First-principles data

crystal & space group & system & method & theoretical band gap [eV] \\
\hline
Au2AgSn & P-6m2 & - & r2SCAN meta-GGA & 0.00 \\
ordered WSe1.25Te0.75 & P3m1 & -1.5% isotropic strain within the (0001) plane & PBE+D3(BJ) & 0.31 \\
Mg2Cu5 & I4/mmm & +1.5% isotropic strain within the (001) plane & optB88-vdW & 0.00 \\
Ba4PbTi5O15 & P4/mmm & +2.25% isotropic strain within the (001) plane & LDA+U & 1.97 \\